First-principles data

Formula, Space group, Functional, Density of electronic states g(E) within roughly 0.2 eV on either side of the Fermi level [states/eV per atom]
Li2HfP2, P-3m1, r²SCAN, 0.040